First-principles data

2×1 reconstructed (100) face of silicon with one OH and one hydrogen per dimer in a same-side arrangement along the row, after 1.7 OH groups per square nanometer are swapped for fluorine, recoil ejection of F from the surface, T = 0 K, cell area A = 1.18 nm², E_recoil = 6.878 eV, outward and ⊥ surface, F bound to 1 surface Si, height −0.66 Å relative to the topmost atom, single trajectory; r2SCAN molecular dynamics; F restoring force (t = 6.72 fs) 3.78 eV/Å; F restoring force (t = 14.71 fs) 2.87 eV/Å; F restoring force (t = 23.7 fs) 2.01 eV/Å; F restoring force (t = 34.2 fs) 1.12 eV/Å; F restoring force (t = 47.7 fs) 0.55 eV/Å; F restoring force (t = 62.7 fs) 0.21 eV/Å